Computed values

## In₃UI₂Br₆ (space group C2/m)
r2SCAN+U results
nearest-neighbour bond length d(In–I): 2.81 Å
nearest-neighbour bond length d(In–Br): 2.86 Å
nearest-neighbour bond length d(U–Br): 2.87 Å

## LaNiZnN (space group P4/nmm)
r2SCAN meta-GGA results
nearest-neighbour bond length d(Ni–N): 1.80 Å
nearest-neighbour bond length d(La–N): 2.39 Å
nearest-neighbour bond length d(Ni–Zn): 2.41 Å

## AgPS3 (space group P42/mnm)
r2SCAN+rVV10 results
nearest-neighbour bond length d(P–S): 2.01 Å
nearest-neighbour bond length d(Ag–S): 2.53 Å

## Fe₄(OH)₁₂·H₂O (space group P1)
r2SCAN+U results
nearest-neighbour bond length d(O–H): 0.96 Å
nearest-neighbour bond length d(Fe–O): 2.00 Å

## La₃Ni₁₃B₂ (space group P6/mmm)
r2SCAN meta-GGA results
nearest-neighbour bond length d(Ni–B): 2.04 Å
nearest-neighbour Ni–Ni distance: 2.44 Å
nearest-neighbour bond length d(La–Ni): 2.90 Å

## Ti6InSn (space group Pm-3)
r2SCAN meta-GGA results
nearest-neighbour Ti–Ti distance: 2.64 Å
nearest-neighbour bond length d(Ti–In): 2.95 Å
nearest-neighbour bond length d(Ti–Sn): 2.95 Å

## Na₃Ba₇Pd₂ (space group Cmmm)
r2SCAN meta-GGA results
nearest-neighbour bond length d(Ba–Pd): 3.09 Å
nearest-neighbour Na–Na distance: 4.27 Å
nearest-neighbour bond length d(Na–Ba): 4.30 Å

## CaCoIrP₂ (space group I4̄m2)
r2SCAN meta-GGA results
nearest-neighbour bond length d(Co–P): 2.32 Å
nearest-neighbour bond length d(Ir–P): 2.32 Å
nearest-neighbour bond length d(Ca–P): 3.05 Å

## MgMn₂Ge₄O₁₂ (space group C2)
r2SCAN+U results
nearest-neighbour bond length d(Ge–O): 1.71 Å
nearest-neighbour bond length d(Mn–O): 1.87 Å
nearest-neighbour bond length d(Mg–O): 2.07 Å

## RbTl2ScF6 (space group P21/c)
r2SCAN meta-GGA results
nearest-neighbour bond length d(Sc–F): 2.02 Å
nearest-neighbour bond length d(Tl–F): 2.73 Å
nearest-neighbour bond length d(Rb–F): 2.74 Å

## NbPdAu₂ (space group P4/mmm)
r2SCAN meta-GGA results
nearest-neighbour bond length d(Pd–Au): 2.84 Å
nearest-neighbour bond length d(Nb–Au): 2.88 Å

## Ag₂AlSnSe₄ (space group I4̄)
r2SCAN+rVV10 results
nearest-neighbour bond length d(Al–Se): 2.40 Å
nearest-neighbour bond length d(Ag–Se): 2.63 Å
nearest-neighbour bond length d(Sn–Se): 2.72 Å

## MnRh3Al4 (space group Pmmm)
r2SCAN meta-GGA results
nearest-neighbour bond length d(Rh–Al): 2.56 Å
nearest-neighbour bond length d(Mn–Al): 2.59 Å

## Ba₂Eu₂Cu₂Ti₂O₁₁ (space group P4/mmm)
r2SCAN+U results
nearest-neighbour bond length d(Ti–O): 1.87 Å
nearest-neighbour bond length d(Cu–O): 1.96 Å
nearest-neighbour bond length d(Eu–O): 2.44 Å
nearest-neighbour bond length d(Ba–O): 2.78 Å

## ordered Ba₀.₂₅Ca₀.₇₅Zn (space group P4/mmm)
r2SCAN meta-GGA results
nearest-neighbour bond length d(Ca–Zn): 3.16 Å
nearest-neighbour bond length d(Ba–Zn): 3.39 Å

## Pd₆BP (space group R3̄)
r2SCAN meta-GGA results
nearest-neighbour bond length d(Pd–B): 2.09 Å
nearest-neighbour bond length d(Pd–P): 2.28 Å

## Li₂BaHfCl₈ (space group C2/m)
r2SCAN+rVV10 results
nearest-neighbour bond length d(Li–Cl): 2.34 Å
nearest-neighbour bond length d(Hf–Cl): 2.41 Å
nearest-neighbour bond length d(Ba–Cl): 2.99 Å

## HfNi₇ (space group Fm3̄m)
r2SCAN meta-GGA results
nearest-neighbour bond length d(Hf–Ni): 2.54 Å
nearest-neighbour Ni–Ni distance: 2.54 Å

## Sc₃Ti₃In₂ (space group Pm)
r2SCAN meta-GGA results
nearest-neighbour Ti–Ti distance: 2.93 Å
nearest-neighbour bond length d(Ti–In): 2.95 Å
nearest-neighbour bond length d(Sc–In): 2.96 Å

## Nb₄V₂In₃C₃ (space group C2/c)
r2SCAN meta-GGA results
nearest-neighbour bond length d(V–C): 2.05 Å
nearest-neighbour bond length d(Nb–C): 2.16 Å
nearest-neighbour bond length d(Nb–In): 2.99 Å

## Sr₂Zn₁₅Ga₂ (space group R3̄m)
r2SCAN meta-GGA results
nearest-neighbour Ga–Ga distance: 2.57 Å
nearest-neighbour Zn–Zn distance: 2.59 Å
nearest-neighbour bond length d(Sr–Ga): 3.15 Å

## Ba₆BiAs₂Cl₃ (space group C2/m)
r2SCAN+rVV10 results
nearest-neighbour bond length d(Ba–As): 3.24 Å
nearest-neighbour bond length d(Ba–Cl): 3.27 Å
nearest-neighbour bond length d(Ba–Bi): 3.38 Å

## Hf₂Cr₃Si (space group P6₃/mmc)
r2SCAN meta-GGA results
nearest-neighbour Cr–Cr distance: 2.41 Å
nearest-neighbour bond length d(Cr–Si): 2.55 Å
nearest-neighbour bond length d(Hf–Cr): 2.94 Å

## Y₄ZnC₂Bi (space group P6̄m2)
r2SCAN meta-GGA results
nearest-neighbour bond length d(Y–C): 2.48 Å
nearest-neighbour bond length d(Y–Zn): 3.13 Å
nearest-neighbour bond length d(Y–Bi): 3.33 Å